Crystal & Space group & Functional & dE_g/dP [meV/GPa] & Calculated slope of E$_{g}$ versus the natural logarithm of volume [eV] & Calculated volume deformation potential of the minimum direct band gap [eV] & Slope of ln(magnetic moment) vs. ln(volume) & Bulk modulus (K) [GPa] \\
\hline
C$_{12}$H$_{14}$CoN$_{4}$O$_{6}$ & P$\bar{1}$, no. 2 & r²SCAN+rVV10 & -61.6 & 0.89 & 0.89 & -0.03 & 14.4 \\